First-principles data

r2SCAN molecular dynamics gives the recoil ejection of Hf from the surface of reconstructed, initially unterminated m-HfO2(001) with 2 F substituting for each O (0.9 per nm²) (kick along the outward normal to Hf, 5 Hf-O and 1 Hf-F bonds to the surface, 1.20 Å below the highest atom, 1.06 nm² cell at 0 K, one trajectory at 18.36 eV recoil) an increase in potential energy at t = 13.32 fs of 1.87 eV, an increase in potential energy at t = 24.37 fs of 3.73 eV, an increase in potential energy at t = 38.99 fs of 5.51 eV, an increase in potential energy at t = 52.48 fs of 7.18 eV, an increase in potential energy at t = 70.02 fs of 9.39 eV and an increase in potential energy at t = 89.62 fs of 10.84 eV.